Computed values

[r2SCAN] alpha-quartz SiO2 [P3221], C on O's site next to interstitial Li, net spin 1 μB at charge 0 and 0 μB at charge -1 (remark: such energies were too low in their lab check): vertical emission energy if radiative (electron capture at charge 0) = 1.89 eV, vertical photoionization energy (electron release from charge -1) = 4.25 eV, vertical emission energy if radiative (hole capture at charge -1) = 2.36 eV, vertical photoionization energy (hole release from charge 0) = 4.72 eV
[r2SCAN+rVV10] HfF4(100), ligand transfer F* + Ga(CH3)3 → CH3* + GaF(CH3)2, which hands CH3 to a top Hf atom (originally bonded to 6 F), 1.52 nm² cell (remark: this method missed its lab check on barriers; a lower path may exist): activation barrier (from the adsorbed state) = 0.16 eV, transition-state energy (relative to the separated reactants) = -0.91 eV, reverse barrier (from the adsorbed products) = 0.21 eV
[r2SCAN ΔSCF on HSE06 geometries] Si pseudomorphically strained on Si₀.₇₅Ge₀.₂₅(001), Si atom (bonded to 4 Si at 2.36 to 2.37 Å; 2.9 Å from the defect's centre; 2.0 Å into the Si from the interface) at interstitial H (charge -1; 1.9 Å into the Si from the interface) in a stack (remark: atoms' shifts narrowly missed their lab check; one small model of the interface; the frozen core made Si's shifts 12% too large in test molecules): core-level Si 2p binding-energy shift (relative to the same atom without the defect) = -0.29 eV
[harmonic transition-state theory on optB88-vdW//rev-vdW-DF2] Mo(N(CH₃)₂)4* → Mo(CH₃NCH₂)(N(CH₃)₂)3* + H* on Mo(321) with 10.8 NH nm⁻² preadsorbed, 1.67 nm² cell (remark: the same calculation in rev-vdW-DF2 missed its lab check on clean surfaces' barriers; may be too fast, as any rise to the separated fragments isn't counted): log10 of the forward rate constant in s⁻¹ (200 °C) = 3.7, log10 of the forward rate constant in s⁻¹ (300 °C) = 5.1, log10 of the forward rate constant in s⁻¹ (400 °C) = 6.1, log10 of the reaction probability per collision from the gas (300 °C, if the layer doesn't block it) = -5.0
[r2SCAN] a-In–Ga–Zn–O with cation ratio In:Ga:Zn = 2:3:1, In atom (bonded to 5 O; 3.66 Å from the defect) at an O vacancy holding one H (charge +1; as H on metal; the missing O was bonded to 2 In and 2 Ga; nearest metals Ga at 1.9 Å, Ga at 2.4 Å, In at 2.4 Å, In at 2.8 Å and In at 3.4 Å) (remark: such values missed their lab check, which had only other elements; a learned potential made the glass): quadrupole coupling C_Q of ¹¹⁵In = 196 MHz, field-gradient asymmetry η = 0.77
[transition-state theory on PBEsol] single Co adatom on Sb-substituted Ru(0001) (Sb in 1/4 of the top layer) (remark: not checked against measurements; the added element's arrangement is assumed; the prefactor is assumed, and may be tenfold off): rate per path of exchange with a surface atom (25 °C) = 0.0013 s⁻¹, rate per path of exchange with a surface atom (100 °C) = 1.6 s⁻¹, rate per path of exchange with a surface atom (250 °C) = 5000 s⁻¹, rate per path of exchange with a surface atom (400 °C) = 440000 s⁻¹
[HSE06 at r2SCAN's lattice] monoclinic ZrO2 [P21/c], C on O's site next to Ge on Zr's site, charge +2, at a 3-fold site of O, C1 symmetry: mean distance from C to 2 O neighbours (for the defect's C) = 1.273 Å
[r2SCAN] ZnO [P6₃mc], wurtzite structure, under a constant hydrostatic pressure of 8 GPa, in shear on (0001) along [1-100], other stresses relaxed, stress and strain counted from the hydrostatic state: true shear stress (at 21% shear strain) = 5.29 GPa, true shear stress (at 24.5% shear strain) = 5.75 GPa, true shear stress (at 28% shear strain) = 6.06 GPa, true shear stress (at 31.5% shear strain) = 6.09 GPa, true shear stress (at 33.2% shear strain) = 6.00 GPa, true shear stress (at 35% shear strain) = 5.80 GPa
[optB88-vdW//rev-vdW-DF2] decomposition of surface-bound CH₃OH to surface-bound CH₂OH and H on Ir(111) with 2.9 coadsorbed PF₃ per nm², 1.03 nm² cell (remark: the same calculation in rev-vdW-DF2 missed its lab check on clean surfaces' barriers; any barrier to entering the layer is left out): energy of the transition state relative to the gas-phase reactant = 0.02 eV
[ωB97X-D3(BJ)] the reactant complex of the gas-phase protolysis TaH2(CH3O)Cp2 + CH3OH → TaH(CH3O)2Cp2 + H2, singlet: entropy at 298 K and 1 bar relative to the separated reactants = -150.7 J/(mol K), total Hirshfeld charge on the first reactant's atoms = 0.10 e
[optB88-vdW on rev-vdW-DF2 geometries] clean NiAl(110) surface, ordered monolayer of the sulfonic acid C12H26O3S (R-SO3H → RSO3* + ½ H2, R = dodecyl) (remark: not checked against measurements; a small difference, which magnifies errors): reaction energy per added molecule (on going from 3.46 to 4.33 per nm², negative if favourable) = -3.5 eV
[HISS] antiferrodistortive SrTiO₃, titanium vacancy (VTi), net spin 1 μB at charge -3 and 0 μB at charge -4 (remark: one charge is never the lowest (negative U); depends on the cell's size; may include a distortion of the host itself; such values missed their lab check): effective phonon energy (charge -3, along the -3/-4 configuration coordinate) = 32 meV, relaxation energy (charge -4, from the geometry of charge -3) = 1.90 eV, Huang Rhys factor (charge -4, from the geometry of charge -3) = 50, effective phonon energy (charge -4, along the -3/-4 configuration coordinate) = 34 meV, emission width at 0 K (electron capture at charge -3) = 0.65 eV
[HSE06 on r2SCAN geometries] a-In–Ga–Zn–O with cation ratio In:Ga:Zn = 1:3:2, Ga atom (bonded to 4 O; 3.93 Å from the defect) at an O vacancy holding one H (charge -1; as H on metal; the missing O was bonded to 2 Ga and 2 Zn; nearest metals Ga at 1.8 Å, Zn at 2.2 Å, Ga at 2.4 Å, Zn at 3.3 Å and Ga at 3.6 Å) (remark: such values missed their lab check; a learned potential made the glass; metals trap two of the electrons, and in HSE06 such forms are almost never as stable as charge +1): quadrupole coupling C_Q of ⁷¹Ga = 5.7 MHz
[HSE06 on r2SCAN geometries] a-In–Ga–Zn–O with cation ratio In:Ga:Zn = 10:1:1, O atom (bonded to 3 In and 1 Zn; 3.52 Å from the defect) at interstitial H (charge -1; as a hydroxyl; nearest metals In at 2.4 Å, In at 2.5 Å, In at 2.7 Å, In at 2.9 Å and Ga at 3.2 Å) (remark: such values missed their lab check; a learned potential made the glass; it may ionize in a larger cell; metals trap two of the electrons, and in HSE06 such forms are almost never as stable as charge +1; includes a lasting rearrangement of the glass): quadrupole coupling C_Q of ¹⁷O = -3.68 MHz
[r2SCAN] 3C-SiC [F4̄3m], vacancy-hydrogen pair (V_Si–Hᵢ), 3C polytype, charge -1, C3v symmetry, local vibrational mode: the highest of 2, mainly a stretch of C-H: isotope shift of the harmonic wavenumber (D in place of the defect's H) = -801.7 cm-1, harmonic H/D wavenumber ratio (D in place of the defect's H) = 1.364, isotope shift of the harmonic wavenumber (¹³C in place of ¹²C at a C 1.10 Å from the defect's H) = -8.3 cm-1
[binary-encounter-Bethe (BEB) theory on G0W0 levels//ωB97X-D3(BJ)] gaseous SiH(CF3), name: hydrido(trifluoromethyl)silicon (remark: not checked against measurements): total electron-impact ionization cross section at 12 eV = 0.278 Å², total electron-impact ionization cross section at 15 eV = 0.882 Å², total electron-impact ionization cross section at 20 eV = 2.29 Å², total electron-impact ionization cross section at 30 eV = 4.98 Å², total electron-impact ionization cross section at 50 eV = 7.52 Å², total electron-impact ionization cross section at 70 eV = 8.39 Å²